Q: What does LDA on r2SCAN+rVV10 geometries give for an unsupported (100) slab of rutile TiO2 (space group P42/mnm) containing 6 cation layers (2×2 slab, coverage of 5 HF per 54 Å² on each face) (remark: not checked against measurements; some molecules are loosely bound and turn easily; sensitive to the arrangement of H)?
A: The size of the vacuum-level shift from one face to the other is 0.01 eV.

Task: estimate the LDA on r2SCAN+rVV10 geometries result for an unsupported (101) nanosheet comprising 8 cationic layers of m-HfO2 (P21/c) (after adsorption of 3 H2O per 41 Å² on each of the two surfaces) (remark: not checked against measurements; sensitive to the arrangement of H).
Answer: size of the vacuum-level shift from one face to the other 0.00 eV

Task: estimate the PBEsol on r2SCAN+rVV10 geometries result for a substrate-free cubic CeO2 film (Fm-3m fluorite phase, (111) orientation, 5 cation layers) (after adsorption of 3 HCl per 51 Å² on each of the two surfaces) (remark: not checked against measurements; sensitive to the arrangement of H).
Answer: size of the vacuum-level shift from one face to the other 0.00 eV

Task: estimate the r2SCAN+rVV10 result for a wurtzite GaN (11-20) slab model (space group P63mc, 10 cation layers, no substrate) (after adsorption of 3 H2O per 29 Å² on each of the two surfaces) (remark: not checked against measurements; sensitive to the arrangement of H).
Answer: size of the vacuum-level shift from one face to the other 0.00 eV and ionisation energy change ΔIE from the bare film (bulk band-edge reference, two-face average) -0.39 eV